First-principles data

Cu₂SiTe₃ in No. 9 | the study of doping limits (r2SCAN, against HSE06's band edges) | p-type doping limit above the valence-band top -0.67 eV | n-type doping limit below the conduction-band bottom 0.39 eV
NiO₁₄Re₂TeZn₂ in No. 163 | r2SCAN+rVV10 | computed band gap 1.69 eV
Al₂LiNO₂ in No. 36 | G0W0 with the Bethe-Salpeter equation (from r2SCAN) | computed optical gap by G0W0 and the Bethe-Salpeter equation 6.36 eV | energy of the lowest direct exciton by G0W0 and the Bethe-Salpeter equation 6.36 eV | computed binding energy of the exciton that the optical gap counts 0.31 eV
CaGd₁₅O₄₈SiTi₁₅ in No. 1 | r2SCAN+U | bulk modulus 185 GPa
Mg₄N₂₀ReTi₁₅ in No. 10 | r2SCAN | density 5.59 g/cm³ | energy above competing phases 34 meV/atom | cohesive energy 6.19 eV/atom | states at Fermi level 0.31 per eV per atom
As₂MoSi₄Zr₂ in No. 139 | r2SCAN | density 5.78 g/cm³ | energy above competing phases 173 meV/atom | cohesive energy 5.18 eV/atom | states at Fermi level 0.29 per eV per atom
Au2Zn in P-3m1 | r2SCAN | energy of formation -0.12 eV/atom
OsIrSiP7 in P21 | r2SCAN | net moment 0.00 μB/atom
Ba₂GeO₆Ti(100) in No. 221 | r2SCAN+rVV10 | surface energy 1.29 J/m2
silver gallium selenide (AgGaSe₂) in No. 115, (112) facet | r2SCAN+rVV10 | surface energy 0.42 J/m2
Ba₆Ir₅Te₁₆ in No. 12 | r2SCAN | energy of formation -1.02 eV/atom
lithium strontium orthosilicate (Li₂SrSiO₄) in No. 121, (101) facet | r2SCAN | surface energy 1.13 J/m2